HSE06 ΔSCF on r2SCAN+rVV10 geometries predicts that a Ta atom (in C8H24N4Ta; bonded to 4 N, and to Ge of the surface) of the adsorbed product of the step Ge-H* + Ta(NMe2)5 → Ge-Ta(NMe2)4* + HNMe2 on hydrogen-passivated Ge(100)-2×1 surface with a single H on every dimer atom (coverage 0.78 × 10¹⁴ cm⁻²) (remark: not checked against measurements; the product may have lower forms; less sure, as electrons probably drifted into a level that the hole pulls down; less sure for a transition metal in a compound) has a Ta 4f7/2 binding-energy shift from the gas-phase Ta(NMe2)5 reference (Ta bonded to 5 N) of 0.35 eV.

r2SCAN gives Ca on Zr's site next to Cl on O's site in monoclinic ZrO2 (P21/c) (charge -1, on the O site with 3 Zr at 2.05 to 2.16 Å) a Bader charge of one O atom 3.0 Å from the defect center of -1.29 e, an avg. Bader charge (2 O sites, 3.4 Å from defect center) of -1.35 e, an avg. Bader charge (2 O sites, 3.5 Å from defect center) of -1.35 e, a Bader charge of one O atom 3.7 Å from the defect center of -1.31 e, a partial charge q from Bader analysis of one O atom 3.9 Å away from the defect center, the lower in signed value of 2 types there of -1.36 e and a Bader charge on a single O atom at 3.9 Å from the defect centre, the higher of 2 distinct values there of -1.30 e.

LAK on r2SCAN geometries gives an O atom (bonded to 3 In and 1 Zn; 3.07 Å from the defect) at an O vacancy holding one H (charge +1; as H on metal; the missing O was bonded to 3 In and 1 Zn; nearest metals In at 2.1 Å, In at 2.2 Å, Zn at 2.2 Å, In at 2.4 Å and Ga at 2.9 Å) in amorphous In-Ga-Zn oxide (In:Ga:Zn = 3:1:1) (remark: such values missed their lab check; a learned potential made the glass; the sign means little, as η is near 1) a ¹⁷O quadrupolar coupling constant C_Q of 2.15 MHz.

r2SCAN ΔSCF predicts that a Ga atom (with a share of the trapped electrons; neighbours O at 1.87, 1.88 and 1.97 Å; nearest metal In at 2.67 Å; 1.79 Å from the defect) at an O vacancy holding one H (charge -1; as H on metal; the missing O was bonded to 1 In and 2 Ga; nearest metals In at 1.8 Å, Ga at 1.8 Å, Ga at 2.4 Å, Zn at 2.8 Å and In at 2.9 Å) in amorphous mixed oxide of indium, gallium and zinc in the atomic proportions 2:3:1 (remark: not checked against measurements; a learned potential made the glass; metals trap two of the electrons, and in HSE06 such forms are almost never as stable as charge +1; without the cell's charged background, about 0.2 eV higher per unit of positive charge) has a Ga 2p core-level shift (CLS) from the mean Ga binding energy in the pristine film of -0.21 eV.